DFT results

At the r²SCANh level, triclinic Cu2TlAlOSe3 (P1, no. 1) shows a calculated band gap of 0.46 eV.
According to GFN1-xTB (tight binding), In6P5Sb (P3m1) (remark: without LO-TO splitting) has a maximum zone-center phonon frequency (no LO-TO splitting) of 352 1/cm.
At the AM05 level, tetragonal Ir2CoNiCu2Al6 (I4mm, no. 107) shows a cell volume per atom of 12.6 Å³/atom.
At the PBEsol level, hexagonal ScLu3Zr2 (P-62m, no. 189) (remark: without LO-TO splitting) shows a maximum zone-center phonon frequency (no LO-TO splitting) of 173 1/cm.
At the PET-OMat-S (machine-learned potential) level, trigonal La3TeS2 (P-3m1, no. 164) shows a minimum optical phonon frequency ω_min at the Γ point (imaginary modes negative) of 79.44 1/cm.
At the Stillinger-Weber (force field) level, rhombohedral HgZnSeTe (R3m, no. 160) shows an elastic constant C44 of 20.05 GPa, a Poisson's ratio (Voigt–Reuss–Hill average) of 0.345, a polycrystalline longitudinal sound velocity of 3.381 km/s, a shear sound speed (polycrystalline) of 1.643 km/s and a Debye characteristic temperature from elastic data of 181.7 K.
According to HSE06, Ga4P2AsSb (P3m1) has a calculated band gap of 0.33 eV.
At the r2SCAN level, monoclinic Mg2Cd4SeSTe4 (C2, no. 5) shows an E_f of -0.69 eV per atom.
According to PBEsol, orthorhombic Rb2PtS2 (Immm, no. 71) (on the lattice of K2PtS2) has a minimum optical phonon frequency ω_min at the Γ point (imaginary modes negative) of 64.86 1/cm, a mean high-frequency relative permittivity of 5.786 and a directionally averaged long-wavelength refractive index of 2.405.
At the WC level, Rb3K3OTe2 (Fmm2) shows a calculated band gap of 1.37 eV.
At the LAK level, trigonal ZrCo2P2 (P-3m1, no. 164) (+3% uniaxial strain along [11-20], other dimensions held) shows a density of states N(E) averaged over approximately E_F ± 0.2 eV of 0.829 states/eV per atom.
At the LDA level, MoSi2-type Au2Al (-0.5% biaxial strain in the (001) plane) (remark: without LO-TO splitting) shows a maximum zone-center phonon frequency (no LO-TO splitting) of 225 1/cm.
According to LDA, cubic NbCo2Zn (Fm-3m, no. 225) (remark: doubtful) has a cell volume per atom of 12.1 Å³/atom.
According to N12, tetragonal RbAgZnO2 (I4mm, no. 107) has an E_f of -0.67 eV per atom.
At the r2SCAN level, In4PAsSb2 (Pmm2) shows a lattice parameter a of 4.448 Å, a unit-cell edge length b of 4.448 Å, a c-axis lattice parameter of 12.52 Å, a mass per unit volume of 5.422 g/cc, an average distance from each atom to its closest neighbor of 2.698 Å and a minimum first-shell distance around In of 2.615 Å.
According to LDA, trigonal Ta4Nb2C3 (P3m1, no. 156) has a cell volume per atom of 13.4 Å³/atom.
According to AK13, Cs2KCuF6 (Fm-3m) has a maximum atom-resolved spin moment of 1.121 μB.
At the HSE06+D3(BJ) level, triclinic NS2O (P-1, no. 2) (at 2 GPa) shows a minimum optical phonon frequency ω_min at the Γ point (imaginary modes negative) of 43.77 1/cm.
According to PBEsol, orthorhombic ScTiCu2 (Pmma, no. 51) has a mass per unit volume of 5.993 g/cc, an average distance from each atom to its closest neighbor of 2.607 Å, a lattice parameter a of 6.334 Å, a unit-cell edge length b of 3.042 Å, a c-axis lattice parameter of 6.324 Å and an average distance from the Cu site to its 12 nearest neighbors of 2.781 Å.
According to PBEsol, rhombohedral La2Al2Te (R-3m, no. 166) (remark: without LO-TO splitting) has a maximum zone-center phonon frequency (no LO-TO splitting) of 385 1/cm.
According to r2SCAN, tetragonal Hf3ZrO8 (P-4m2, no. 115) has a minimum optical phonon frequency ω_min at the Γ point (imaginary modes negative) of 28.18 1/cm, an isotropic average of the lattice thermal conductivity tensor at room temperature of 3.234 W/mK, a lattice thermal conductivity perpendicular to the c axis at room temperature of 3.503 W/mK, a phonon thermal conductivity along the c-axis at room temperature of 2.697 W/mK and a direction-averaged lattice contribution to the thermal conductivity at room temperature with every element isotopically pure of 3.237 W/mK.
At the MGGAC level, rhombohedral Na2LiAg3C6 (R32, no. 155) shows a m_e* of 0.43 m0.
At the vdW-DF-cx level, orthorhombic VRh2Ag (Ama2, no. 40) shows a density of states N(E) averaged over approximately E_F ± 0.2 eV of 0.659 states/eV per atom.
According to PET-OMat-S (machine-learned potential), rhombohedral SnGeSeTe (R3m, no. 160) has a minimum optical phonon frequency ω_min at the Γ point (imaginary modes negative) of 51.48 1/cm, an isotropic average of the lattice thermal conductivity tensor at room temperature of 1.738 W/mK, a lattice thermal conductivity perpendicular to the c axis at room temperature of 2.010 W/mK, a phonon thermal conductivity along the c-axis at room temperature of 1.194 W/mK and a direction-averaged lattice contribution to the thermal conductivity at room temperature with every element isotopically pure of 1.760 W/mK.